{"compound": "hexagonal tin tungsten molybdenum sulfide (SnW2MoS8)", "space_group": "No. 187", "system": "Nb substituting for Mo, 1 in 4", "method": "r²SCAN+D3(BJ)", "cell parameter a [Å]": 3.282, "c [Å]": 24.49, "⟨d⟩ from the doped site to its 6 NNs [Å]": 2.456, "lattice volume change on a per-atom basis [%]": 0.150}